| crystal | symmetry | system | functional | remark | surface energy [J/m²] |
|---|---|---|---|---|---|
| Ti4GeC2Bi | P-6m2 | (11-20) surface, t_film = 6.3 Å | r2SCAN+SOC | doubtful: it includes the strain energy of another functional's geometry | 1.78 |